Computed values

compound	case	functional	remark	shift of the onset of the O K-edge absorption (relative to the same atom without the defect) [eV]	shift of the centroid of the O K-edge absorption (relative to the same atom without the defect) [eV]
a-InGaZnO4 (low density, 5.53 g/cc)	O atom (neighbours Ga at 1.85 Å (which has 4 O), Zn at 1.92 Å (4 O), In at 2.14 Å (5 O), Zn at 2.42 Å (3 O); 2.54 Å from the defect) at an O vacancy (charge 0; the missing O was bonded to 1 Ga and 2 Zn; nearest metals Zn at 1.7 Å, Ga at 1.9 Å, Zn at 2.5 Å, Zn at 3.3 Å and Ga at 3.8 Å)	LAK with a full core hole on r2SCAN geometries	such values missed their lab check; a learned potential made the glass; it may ionize in a larger cell	-0.12	-0.05